Calculated properties

At the r2SCAN with HSE06's shift level, amorphous Ge20Sb15Te37Se28 (remark: a learned potential made the glass; this method failed a lab check: Tauc gap, between like materials) shows a calculated Tauc gap of 0.863 eV.

At the r2SCAN meta-GGA level, amorphous Ge9Se61Te30 (remark: a learned potential made the glass) shows a static dielectric constant of 17.2.

At the r2SCAN with HSE06's shift level, amorphous Ge37In20S30Te13 (remark: a learned potential made the glass; this method failed a lab check: Tauc gap, between like materials) shows a calculated Tauc gap of 0.481 eV.

According to r2SCAN with HSE06's shift, melt-quenched amorphous Al24.4Y7.7Hf6.6O61.3 (remark: a learned potential made the glass) has a calculated Tauc gap of 5.82 eV and a refractive index at 633 nm of 1.823.

According to r2SCAN with HSE06's shift, amorphous Ga35Si29In22Sn14 oxide (remark: a learned potential made the glass) has a calculated Tauc gap of 3.25 eV and a refractive index at 633 nm of 1.816.

At the r2SCAN meta-GGA level, melt-quenched amorphous IGZO (Zn:Ga:In = 54:23:23) (remark: a learned potential made the glass) shows a static dielectric constant of 12.8.

According to r2SCAN with HSE06's shift, melt-quenched amorphous gallium-antimony-selenium (30 at.% Ga, 11 at.% Sb and 59 at.% Se) (remark: a learned potential made the glass; this method failed a lab check: Tauc gap, between like materials) has a calculated Tauc gap of 1.55 eV.

According to r2SCAN+rVV10, amorphous Ge13Sb7Se80 (remark: a learned potential made the glass) has a density of 4.404 g/cm³, a Young's modulus of 14.5 GPa, a mean coordination of 2.34, a mean bond length of 2.421 Å and a formation energy of -0.0729 eV/atom.

At the r2SCAN meta-GGA level, melt-quenched amorphous Si28.5Ba10.6O47.5N13.4 (remark: a learned potential made the glass) shows a static dielectric constant of 9.06.

According to r2SCAN+rVV10, melt-quenched amorphous Si20.1La13.2Mg3.3O63.4 (remark: a learned potential made the glass) has a density of 4.129 g/cm³, a Young's modulus of 74.2 GPa, a mean coordination of the cations of 5.26, a mean bond length of 2.106 Å and a formation energy of -3.29 eV/atom.

At the r2SCAN meta-GGA level, amorphous Sn63Ga14W14Zn9 oxide (remark: a learned potential made the glass) shows a static dielectric constant of 12.9.

According to r2SCAN meta-GGA, melt-quenched amorphous Ti20.9Al8.7Ge5.2O65.2 (remark: a learned potential made the glass) has a static dielectric constant of 19.0.

According to r2SCAN with HSE06's shift, melt-quenched amorphous In14.1Sn13.5W6.1O66.3 (remark: a learned potential made the glass) has a calculated Tauc gap of 3.21 eV and a refractive index at 633 nm of 2.060.

According to r2SCAN+rVV10, melt-quenched amorphous Zr22.3Hf9.2Ba2.7O65.8 (remark: a learned potential made the glass) has a density of 6.391 g/cm³, a Young's modulus of 125 GPa, a mean coordination of the cations of 6.59, a mean bond length of 2.200 Å and a formation energy of -3.65 eV/atom.

At the r2SCAN+rVV10 level, amorphous B67Si33 oxide (remark: a learned potential made the glass) shows a density of 1.899 g/cm³, a Young's modulus of 27.1 GPa, a mean coordination of the cations of 3.32, a mean bond length of 1.467 Å and a formation energy of -2.67 eV/atom.

According to r2SCAN+rVV10, melt-quenched amorphous silicon-tellurium (13 at.% Si and 87 at.% Te) (remark: a learned potential made the glass) has a density of 5.252 g/cm³, a Young's modulus of 19.2 GPa, a mean coordination of 2.40, a mean bond length of 2.711 Å and a formation energy of 0.0835 eV/atom.

At the r2SCAN with HSE06's shift level, melt-quenched amorphous Ga15.7Sn13.4Zn10.2O60.6 (remark: a learned potential made the glass) shows a refractive index at 633 nm of 1.987.

According to r2SCAN meta-GGA, amorphous Nb57La43 oxide (remark: a learned potential made the glass) has a static dielectric constant of 22.0.

According to r2SCAN+rVV10, melt-quenched amorphous germanium-arsenic-selenium (45 at.% Ge, 22 at.% As and 33 at.% Se) (remark: a learned potential made the glass) has a density of 4.846 g/cm³, a Young's modulus of 35.6 GPa, a mean coordination of 3.14, a mean bond length of 2.474 Å and a formation energy of -0.0362 eV/atom.

According to r2SCAN meta-GGA, a-Cu3Y (remark: a learned potential made the glass) has a density of 7.158 g/cm³, a mean coordination of 11.6, a mean bond length of 2.800 Å and a formation energy of -0.147 eV/atom.

At the r2SCAN with HSE06's shift level, melt-quenched amorphous germanium-silicon-tellurium (12 at.% Ge, 30 at.% Si and 58 at.% Te) (remark: a learned potential made the glass) shows a refractive index at 1550 nm of 3.206.

At the r2SCAN meta-GGA level, amorphous Zr53Cu20Ni16Ta11 (remark: a learned potential made the glass) shows a density of 8.218 g/cm³, a mean coordination of 12.3, a mean bond length of 2.960 Å and a formation energy of -0.0683 eV/atom.

At the r2SCAN with HSE06's shift level, melt-quenched amorphous germanium-silicon-tellurium-selenium (25 at.% Ge, 27 at.% Si, 18 at.% Te and 30 at.% Se) (remark: a learned potential made the glass) shows a refractive index at 1550 nm of 3.161.

According to r2SCAN meta-GGA, melt-quenched amorphous Si35.2O53.8N11 (remark: a learned potential made the glass) has a formation energy of -2.523 eV/atom.